1. TlSe-type In0.5Ga0.5Te in I4/mcm, substitutional C on the Ga site, 1 in every 8 substituted: hybrid DFT (HSE06) calculated E_LUMO − E_HOMO 0.000 eV
2. CuHgInTe3 in Cm, neutral Cu interstitial, 36-atom cell: r2SCAN+rVV10 calculated E_LUMO − E_HOMO 0.000 eV
3. wurtzite BeO in P63mc, Ru substituting for Be, 12.5% Ru: DD-r2SCANH calculated E_LUMO − E_HOMO 5.520 eV
4. PNO in I212121, neutral N vacancy, 48-atom cell: DD-RSH-CAM calculated E_LUMO − E_HOMO 3.655 eV, net spin magnetic moment per cell 1 Bohr magnetons, largest local spin magnetic moment μ_spin 0.126 Bohr magnetons
5. RbInBiH in R3m, Te substituting for Bi, 1 in 8: DFT (LDA) calculated E_LUMO − E_HOMO 0.000 eV
6. Al6P2As3Sb in P3m1, S substituting for As (site 3 of 3), 1 in 9: DFT-PBEsol calculated E_LUMO − E_HOMO 0.000 eV
7. Cu2OSc6 in P21/c, neutral H interstitial, supercell size: 36 atoms: hybrid DFT (HSE06) calculated E_LUMO − E_HOMO 0.000 eV
8. ordered Zr0.25Ti0.75Se2, two-dimensional structure: hybrid DFT (HSE06) calculated E_LUMO − E_HOMO 0.398 eV
9. ordered Ga0.75Al0.25P0.75Sb0.25 in Amm2, neutral antisite Sb on the Al sublattice, supercell size: 32 atoms: hybrid DFT (HSE06) calculated E_LUMO − E_HOMO 0.000 eV
10. AsGa2InSb2 in P3m1, substitutional Si on the Ga site (site 2 of 4), 1 in every 12 substituted: hybrid DFT (HSE06) calculated E_LUMO − E_HOMO 0.000 eV
11. C54 Al2Ru, substitutional Be on the Ru site, 1 in every 8 substituted: DFT (LDA) calculated E_LUMO − E_HOMO 0.000 eV
12. Ga6NP3As2 in Pm, Hg substituting for Ga (site 5 of 6), 1 in 12: DFT (LDA) calculated E_LUMO − E_HOMO 0.000 eV